Simulation summary

Crystal & Case & Theory & Remark & Result \\
\hline
SiH2I2 on fluorinated anatase-phase TiO2(101) with terminal and bridging F densities of 5.2 and 5.2 nm⁻² & molecularly adsorbed at 0.86 per nm² & r2SCAN+rVV10 & not checked against measurements; at best metastable, as a reacted form is lower in r2SCAN+rVV10 & ΔE_ads (negative means binding) -0.44 eV \\
N2H4 on clean GaN(10-10) & molecularly adsorbed at 1.01 per nm² & HSE06-D3//r2SCAN+rVV10 & not checked against measurements & ΔE_ads (negative means binding) -2.07 eV \\
N2 on clean In0.5Ga0.5As(110) & molecularly adsorbed at 0.69 per nm² & HSE06-D3//r2SCAN+rVV10 & the same calculation in r2SCAN+rVV10 missed its lab check; the alloy is an ordered stand-in & ΔE_ads (negative means binding) -0.22 eV \\
SiCl4 adsorbed on Co/Si-terminated CoSi(100) precovered with 3.4 CO per nm² & 1.17 nm² cell & optB88-vdW//rev-vdW-DF2 & the same calculation in rev-vdW-DF2 missed its lab check on clean surfaces & binding energy to the surface (negative if bound) -0.95 eV; shift in adsorption energy vs. the clean surface (positive if weaker) -0.23 eV \\